DFT results

When the (110) surface of Rh2Cu5 (space group C2/c) (8.3 Å film) is calculated with WC (remark: doubtful: it includes the strain energy of another functional's geometry), the E_surf is 2.14 J/m2.

When the (112̄0) surface of magnesium carbodiimide (space group P6₃/mmc) (6.5 Å film) is calculated with HSEsol (remark: doubtful: it includes the strain energy of another functional's geometry), the E_surf is 0.75 J/m2.